Calculated properties

dissociation of an isolated TaClBr molecule into TaCl and Br⁻ upon capture of a free electron by CCSD(T)//ωB97X-D3(BJ) (remark: not checked against measurements; includes a large, rough spin-orbit shift; a ground state's spin is unsure) → thermochemical threshold energy at 0 K 1.07 eV
monoclinic (P21/c) ZrO₂ where Al and Gd occupy 3.12% and 3.12% of the cation sites and compensating vacancies occupy 1.56% of the O sites, fully relaxed, single Zr₃₀AlGdO₆₃ SQS by PBEsol → mean static permittivity (at fixed strain) 20.8, lowest principal static permittivity (at fixed strain) 17.6, middle principal static permittivity (at fixed strain) 21.9, highest principal static permittivity (at fixed strain) 22.9
gaseous IrO2H2, name: dihydridodioxoiridium by ωB97M-V//ωB97X-D3(BJ) (remark: a ground state's spin is unsure) → Ir 5d share of the extra electron's orbital in the relaxed anion 46 %, O 2p share of the extra electron's orbital in the relaxed anion 41 %, H 1s share of the extra electron's orbital in the relaxed anion 9 %, root-mean-square radius of the extra electron's orbital in the relaxed anion 1.6 Å
reaction Rh(Me-amd)(CO)2* + O* → Rh(Me-amd)(CO)* + CO2* on Rh(111), Me-amd: N,N'-dimethylacetamidinate by optB88-vdW//rev-vdW-DF2 (remark: the same calculation in rev-vdW-DF2 missed its lab check; the saddle is only one stage's, and another may be higher; DFT didn't follow the whole path) → activation barrier from the separately adsorbed reactants 1.55 eV
lone molybdenum adatom on otherwise adsorbate-free β-Mo₂N(001), not reacted with the substrate by r2SCAN+rVV10 (remark: this method missed its lab check; the slab's magnetism may be an artefact) → binding energy against the free atom (positive if bound) 3.61 eV
diamond (carbon), Znᵢ defect, defects of charge +2 at 1 × 10²⁰ cm⁻³, no scattering by free electrons or holes by HSE06 (partly with r2SCAN force constants) + T-matrix and Boltzmann transport (remark: the same calculation in r2SCAN missed its lab check on dopants that give free carriers; may not be converged in the phonon mesh; from a small supercell, whose images affect the defect strongly) → lattice thermal conductivity at 300 K (free paths limited by boundaries to 20 nm) 55.2 W/(m K), lattice thermal conductivity at 300 K (free paths limited by boundaries to 100 nm) 124 W/(m K), lattice thermal conductivity at 300 K (free paths limited by boundaries to 1000 nm) 197 W/(m K)
bare W(110) slab, reaction Mo(CO)6 → Mo(CO)6* (between the inhibitors) at a full inhibitor layer of isopropanol (bound by iPrOH → C3H7O* + ½ H2; 4.0 per nm²), less one molecule per cell,, cell footprint 1.48 nm², gas pressure set to 10 Pa by transition-state theory on r2SCAN+rVV10 (remark: not checked against measurements; from a constrained structure, not a true saddle; the inhibitors move aside, over an unknown barrier; the top may be a constrained point on the way into the layer; with estimated vibrations) → log10 of the net rate per site in s⁻¹, ignoring competing reactions (150 °C) -5.5, log10 of the net rate per site in s⁻¹, ignoring competing reactions (250 °C) -4.9, log10 of the net rate per site in s⁻¹, ignoring competing reactions (350 °C) -4.4
parallel-stacked 4-layer WSe₂ with an AbA BcB AbA BcB sequence, stacking order: bottom → top, anions: uppercase, doping: symmetric dual gate, carrier temperature: 300 K, geometry: fixed by LDA (remark: not checked against measurements) → share of the carriers on layer 3 from the bottom with 1×10¹³ holes per cm² 0.35, share of the carriers on layer 4 from the bottom with 1×10¹³ holes per cm² 0.11, share of the carriers on layer 1 from the bottom with 0.3×10¹³ holes per cm² 0.12, share of the carriers on layer 2 from the bottom with 0.3×10¹³ holes per cm² 0.44, share of the carriers on layer 3 from the bottom with 0.3×10¹³ holes per cm² 0.35, share of the carriers on layer 4 from the bottom with 0.3×10¹³ holes per cm² 0.09
non-crystalline In–Ga–Zn oxide with [In]:[Ga]:[Zn] = 1:1:4, Zn atom (bonded to 4 O at 1.94 to 2.06 Å), defect-free quenched configuration #2 by LAK on r2SCAN geometries (remark: such values missed their lab check; a learned potential made the glass) → quadrupole coupling C_Q of ⁶⁷Zn 12.9 MHz
isolated system of one neutral silicon atom and one neutral yttrium atom, b = 0 trajectory on the lowest electronic state found, as a function of relative translational energy by scalar-relativistic LDA (remark: not checked against measurements) → distance of closest approach (at 1 eV) 1.809 Å, distance of closest approach (at 3 eV) 1.715 Å, distance of closest approach (at 10 eV) 1.525 Å, distance of closest approach (at 30 eV) 1.298 Å, distance of closest approach (at 100 eV) 1.023 Å, distance of closest approach (at 300 eV) 0.750 Å
LiAu3Sn4 in P63mc, r2SCAN structure by r2SCAN + Boltzmann transport with a constant mean free path (remark: not checked against measurements) → transverse orbital magnetoresistance Δρ/ρ (averaged over three axes, with field times mean free path at 100 T nm) 1.9 %, transverse orbital magnetoresistance Δρ/ρ (averaged over three axes, with field times mean free path at 1000 T nm) 43 %, longitudinal orbital magnetoresistance Δρ/ρ (averaged over three axes, with field times mean free path at 100 T nm) 0.63 %, longitudinal orbital magnetoresistance Δρ/ρ (averaged over three axes, with field times mean free path at 1000 T nm) 9.1 %
solid Zr(C17H33N2Si2)(Me) (C17H33N2Si2 has SMILES CC(C)(C)[N-][Si](C)(C)c1ccc[c-]1[Si](C)(C)[N-]C(C)(C)C), molecular crystal, space group P21/c, 4 formula units per primitive cell by PBE0-D4//rev-vdW-DF2 (remark: the same calculation in rev-vdW-DF2 missed its lab check on differences between like compounds) → static sublimation energy (no vibrations) 104.6 kJ/mol, sublimation enthalpy at 298 K (estimated as the static energy minus 2RT) 99.7 kJ/mol, D4 dispersion part of the static sublimation energy 123.0 kJ/mol
Ge in P63/mmc, Al on Ge's site at the I3 (T2) stacking fault on (0001), charge -1 by HSE06 on r2SCAN geometries (VASP) (remark: not checked against measurements) → segregation energy (on the site nearest the fault plane, negative if bound) 0.006 eV, segregation energy (on the lowest site near the fault, negative if bound) 0.002 eV
antipolar orthorhombic (Pbca) Hf0.5Zr0.5O2 with Gd on 12.5% of the cation sites, Si on 6.25% of the cation sites and compensating vacancies on 3.12% of the O sites, stress-free, one quasi-random Hf13Zr13Gd4Si2O62 cell by r2SCAN+rVV10 → effective coordination number of Gd 6.7, mean bond length of Gd 2.322 Å, effective coordination number of Hf 6.5, mean bond length of Hf 2.120 Å, effective coordination number of Zr 6.4, mean bond length of Zr 2.140 Å
C-substituted Si₃Ge (P-4m2, 4.17% of the Si sublattice, dopant concentration 1.5×10²¹ cm⁻³), ordered alloy, periodic array of neutral dopants, site beside 4 Si, at the undoped r2SCAN lattice, site symmetry -42m, no spin-orbit coupling by r2SCAN (remark: not checked against measurements; another form is close in energy, and other methods may prefer it) → band velocity relative to the undoped band's (corrected for the array's band folding, conduction band, at the level that one electron per dopant would reach) 0.95, spectral weight kept by the unfolded band (conduction band, at the level that one electron per dopant would reach) 91 %, share of the band on C (conduction band, at the level that one electron per dopant would reach) 2.0 %, share of the band on the replaced atom before doping (conduction band, at the level that one electron per dopant would reach) 2.1 %
gas-phase dissociation B(OiPr) → B + OiPr by r2SCAN-D4//ωB97X-D3(BJ) (remark: not checked against measurements) → bond dissociation energy at 0 K 6.14 eV
RuAl (ruthenium aluminide) in Pm3̄m, no. 221, free-standing (111) nanofilm (thickness 0.78 nm), 9 atomic planes, Al termination on each side, ordered H adsorption on the top surface at 6.5 atoms nm⁻² by PBEsol on rescaled r2SCAN geometries (remark: not checked against measurements) → adsorption energy per H atom (against ½ H2, negative if bound, without zero-point energy) -1.02 eV
AlMo₃ in Pm3̄n, no. 223, Co_Mo defect by RPBE + defect scattering theory (remark: not checked against measurements; it's magnetic in only some functionals) → residual resistivity in the dilute limit 42.1 μΩ cm per at.%
the Al-terminated θ-CuAl2(110) / C54 TiSi2(001) junction, listed from the bottom up, strained by up to 1.4%, each crystal's close-packed rows turned from the last one's by 1°, with a the shortest axis and c the longest by r2SCAN (remark: an idealized interface; a lower structure may exist) → interlayer spacing (between the lower CuAl2 and the upper TiSi2) 1.94 Å, shortest Al-Si distance (between the lower CuAl2 and the upper TiSi2) 2.49 Å, shortest Al-Ti distance (between the lower CuAl2 and the upper TiSi2) 2.91 Å, shortest Cu-Si distance (between the lower CuAl2 and the upper TiSi2) 2.43 Å, shortest Cu-Ti distance (between the lower CuAl2 and the upper TiSi2) 2.97 Å
AlO adsorbed on Ru(0001) by r2SCAN+rVV10//rev-vdW-DF2 (remark: the same calculation in rev-vdW-DF2 missed its lab check) → formation energy (against Al(s), H2O(g) and H2(g)) -1.25 eV
HfZrO4 in Pc, F on O's site next to interstitial H, polar orthorhombic phase, Hf and Zr in alternate (001) planes, charge +1, spin 1/2, on the O site with 1 Hf and 2 Zr at a mean 2.11 Å, about C1 symmetry, nucleus: O with 2 Zr at 2.02 to 2.22 Å and 1 Hf at 2.08 Å, 2.22 Å from the atom with the most spin by r2SCAN on HSE06 geometries (remark: this charge is never the stable one; in a test radical the isotropic part was over 25% off the all-electron value) → isotropic ¹⁷O hyperfine coupling a -9.64 MHz, axial ¹⁷O hyperfine coupling b (A∥ = a + 2b) -3.62 MHz
OH-terminated a-InGaZnO₄, 6.9 OH/nm², etch step *In + *OH + HF(g) + NH3(g) → *In-F + H2O(g) + NH3(g) (HF turning OH into H2O, with NH3 as the proton's relay, with its F going to In), periodic surface cell, 1.16 nm² in area by RPBE//r2SCAN+rVV10 (remark: not checked against measurements; a barrierless path may exist; a higher saddle may lie on the way; one patch of a glass that a learned potential made; the saddle covers only a later part of the step; the saddle covers only part of the step; the surface is metastable, as it has a lower form) → reverse barrier (from the adsorbed products) -0.04 eV
wurtzite AlN with Mg on 16.7% of the cation sites and Ta on 8.33% of the cation sites, (0001) film at 0% biaxial strain, one quasi-random Al36Mg8Ta4N48 cell by r2SCAN+rVV10 → mean Born effective charge of N (perpendicular to c) -2.56 e, mean Born effective charge of N (along c) -2.73 e
N vacancy with added O near the interface of SiO2 on the polar faces of GaN, d = 1.3 Å into GaN, interface 1: Ga-polar GaN(0001)/SiO₂ by HSE06 (remark: one site in one model; this method missed its lab check) → transition level above valence band of GaN (+1/0) 2.81 eV, transition level above valence band of GaN (0/-1) 3.02 eV
reaction between adsorbed Al(N(CH₃)₂)3 and adsorbed Ta(CH₃)₃Cl₂ yielding Al(N(CH₃)₂)3Cl and Ta(CH₃)₃Cl adsorbates on aluminum-terminated Al₃Ta(110) by harmonic transition-state theory on RPBE//rev-vdW-DF2 (remark: an adsorbed state has a lower form, perhaps behind a barrier) → log10 of the forward rate constant in s⁻¹ (200 °C, per site at unit coverages) -7.2, log10 of the forward rate constant in s⁻¹ (300 °C, per site at unit coverages) -4.3, log10 of the forward rate constant in s⁻¹ (400 °C, per site at unit coverages) -2.2
4H-SiC in P63mc, F on C's site next to a vacancy of Si, 4H polytype, charge 0, spin 1/2, on the hexagonal site of C and the quasi-cubic site of Si, about C1 symmetry by DD-PBE0 on HSE06 geometries → net spin on all the C atoms 0.96 electrons, net spin on all the F atoms 0.00 electrons, net spin on all the Si atoms 0.04 electrons
a-Si₃N₄ surface bearing 4.3 NH₂ groups and 4.3 NH groups per nm², reaction [C5H7O2]* + Ru(dmbd)(CO)3 → [C5H7O2]Ru(dmbd)(CO)2* + CO (Ru(dmbd)(CO)3 = tricarbonyl(2,3-dimethylbutadiene)ruthenium) at a full inhibitor layer of acetylacetone (enol) (bound by Hacac + NH2* → C5H7O2* + NH3; 3.4 per nm²), less one molecule per cell,, cell footprint 1.16 nm², gas pressure set to 10 Pa by transition-state theory on rev-vdW-DF2//r2SCAN+rVV10 (remark: not checked against measurements; an unconfirmed saddle; its edge-sharing tetrahedra may be unusually reactive; one patch of a glass that a learned potential made; the slab has a lower form; with estimated vibrations) → Arrhenius activation energy of the reaction from the adsorbed state (250 °C) 1.85 eV, log10 of the rate constant of the reaction from the adsorbed state in s⁻¹ (250 °C) -3.6, log10 of the reverse rate constant in s⁻¹ (250 °C) 7.9, log10 of the reaction probability per collision (250 °C) -16.3
amorphous TiO₂ film surface with an areal OH density of 4.1/nm², reaction Ru(tmm)(CO)3 → Ru(tmm)(CO)2* + CO (Ru(tmm)(CO)3 = tricarbonyl(trimethylenemethane)ruthenium) at a full inhibitor layer of 3-hexyne (bound by hexyne + H* → C6H11*; 2.7 per nm²), less one molecule per cell,, cell footprint 1.46 nm², gas pressure set to 10 Pa by transition-state theory on ωB97M-V//r2SCAN+rVV10 (remark: not checked against measurements; an unconfirmed saddle; one patch of a glass that a learned potential made; with estimated vibrations) → log10 of the rate constant of the reaction from the adsorbed state in s⁻¹ (250 °C) -2.4
chlorinated m-HfO₂(1̄11) with 9.2 Cl/nm², reaction Hf(NMe3)* + 4 Cl* → Hf vacancy + HfCl4(NMe3)(g) at a top Hf atom (originally bonded to 4 O and 3 Cl), periodic surface cell, 1.31 nm² in area by RPBE//r2SCAN+rVV10 (remark: not checked against measurements; includes the strain of a crowded layer; may include a rearrangement of the surface) → desorption energy of the etch product -0.16 eV
H interstitial in amorphous Ga-Zn-O (Ga:Zn = 1:1), 162-atom model no. 2 by HISS + transition-state theory with r2SCAN prefactors (remark: a learned potential made the glass; the activation energy is too high, to judge by measurements) → log10 of the defect's diffusivity in cm²/s (charge +1, at 100 °C) -17.2, log10 of the defect's diffusivity in cm²/s (charge +1, at 200 °C) -13.8, log10 of the defect's diffusivity in cm²/s (charge +1, at 300 °C) -11.6, log10 of the defect's diffusivity in cm²/s (charge +1, at 400 °C) -10.1
wurtzite AlN in P63mc, interstitial C, net spin 1 μB at charge +1 and 2 μB at charge 0 by r2SCAN + one-dimensional multiphonon theory with HSE06 coupling (remark: the spin is unsure; from an extrapolated curve; depends on where the coupling is taken; such values missed their lab check badly, and real capture can be far faster) → direct multiphonon capture cross-section at 300 K (hole capture at charge 0) 3.4e-19 cm²
amorphous Ga-Zn-O with Ga:Zn = 2:1, O atom (bonded to 2 Ga and 1 Zn; 2.42 Å from the defect) at an O vacancy holding one H (charge -1; as H on metal; the missing O was bonded to 2 Ga and 1 Zn; nearest metals Ga at 1.3 Å, Ga at 2.0 Å, Zn at 2.1 Å, Ga at 3.1 Å and Ga at 3.3 Å) by r2SCAN (remark: such values missed their lab check; a learned potential made the glass; metals trap two of the electrons, and in HSE06 such forms are almost never as stable as charge +1) → quadrupole coupling C_Q of ¹⁷O 4.31 MHz, field-gradient asymmetry η 0.06